Simulation summary

low-density non-crystalline InGaZnO4 (mass density 4.75 g/cm³), O atom (bonded to 2 Ga and 1 Zn at 1.83 to 2.04 Å), quenched structure 4, no defects; r2SCAN with semicore states (remark: such values missed their lab check; a learned potential made the glass); quadrupole coupling C_Q of ¹⁷O -4.68 MHz
amorphous In-Zn-O with In:Zn = 1:3, O atom (bonded to 3 In and 1 Zn; 3.42 Å from the defect) at an O vacancy holding one H (charge +1; as H on metal; the missing O was bonded to 2 In and 2 Zn; nearest metals Zn at 1.8 Å, In at 2.2 Å, In at 2.4 Å, Zn at 2.6 Å and Zn at 3.0 Å); r²SCAN (remark: such values missed their lab check; a learned potential made the glass); quadrupole coupling C_Q of ¹⁷O 1.84 MHz; field-gradient asymmetry η 0.54
amorphous In-Ga-Zn-O (In:Ga:Zn = 4:1:1), O atom (bonded to 3 In; to 4 In without the defect; 3.33 Å from the defect) at an O vacancy holding one H (charge +1; as H on metal; the missing O was bonded to 4 In; nearest metals In at 2.0 Å, In at 2.3 Å, In at 2.6 Å, In at 2.6 Å and In at 3.5 Å); LAK on r2SCAN geometries (remark: such values missed their lab check; a learned potential made the glass); quadrupole coupling C_Q of ¹⁷O -1.48 MHz
amorphous In-Ga-Zn-O (In:Ga:Zn = 1:1:2), O atom (bonded to 1 Ga and 2 Zn; 3.25 Å from the defect) at an O vacancy holding two H (charge +2; as one H on metal and a hydroxyl; the missing O was bonded to 2 In and 2 Zn; nearest metals Zn at 1.8 Å, In at 2.1 Å, In at 2.4 Å, Zn at 3.0 Å and Ga at 3.4 Å); r²SCAN (remark: such values missed their lab check; a learned potential made the glass); quadrupole coupling C_Q of ¹⁷O 3.36 MHz; field-gradient asymmetry η 0.63
amorphous In-Ga-Zn-O (In:Ga:Zn = 1:1:4), O atom (bonded to 3 In and 1 Ga; 3.94 Å from the defect) at interstitial H (charge +1; as a hydroxyl; nearest metals Ga at 2.5 Å, Zn at 2.5 Å, Zn at 2.6 Å, Zn at 2.7 Å and In at 2.8 Å); HSE06 on r2SCAN geometries (remark: such values missed their lab check; a learned potential made the glass); quadrupole coupling C_Q of ¹⁷O 2.18 MHz
amorphous In-Ga-Zn-O (In:Ga:Zn = 3:2:1), O atom (bonded to 3 In at 2.00 to 2.16 Å) (the lower in coupling of 2 such), quenched structure 1, no defects; r²SCAN (remark: such values missed their lab check; a learned potential made the glass); quadrupole coupling C_Q of ¹⁷O 5.18 MHz; field-gradient asymmetry η 0.49
amorphous In-Zn oxide (In:Zn = 1:1), O atom (bonded to 1 In and 3 Zn; 3.17 Å from the defect) at an O vacancy (charge 0; the missing O was bonded to 2 In and 2 Zn; nearest metals Zn at 1.6 Å, In at 2.0 Å, Zn at 2.1 Å, In at 2.3 Å and Zn at 3.4 Å); HSE06 on r2SCAN geometries (remark: such values missed their lab check; a learned potential made the glass; it may ionize in a larger cell); quadrupole coupling C_Q of ¹⁷O -1.88 MHz
amorphous Ga-Zn-O with Ga:Zn = 5:1, O atom (bonded to 3 Ga; to 4 Ga without the defect; 3.98 Å from the defect) at interstitial H (charge -1; as a hydroxyl; nearest metals Ga at 2.3 Å, Ga at 2.4 Å, Ga at 2.4 Å, Ga at 2.9 Å and Ga at 3.0 Å); r²SCAN (remark: such values missed their lab check; a learned potential made the glass; metals trap two of the electrons, and in HSE06 such forms are almost never as stable as charge +1); quadrupole coupling C_Q of ¹⁷O 6.01 MHz; field-gradient asymmetry η 0.42
amorphous In-Ga-O with In:Ga = 1:1, O atom (bonded to 2 In and 1 Ga; 3.91 Å from the defect) at interstitial H (charge -1; as a hydroxyl; nearest metals Ga at 2.3 Å, In at 2.5 Å, In at 2.8 Å, In at 3.1 Å and In at 3.4 Å); r²SCAN (remark: such values missed their lab check; a learned potential made the glass; metals trap two of the electrons, and in HSE06 such forms are almost never as stable as charge +1; includes a lasting rearrangement of the glass); quadrupole coupling C_Q of ¹⁷O 3.04 MHz; field-gradient asymmetry η 0.18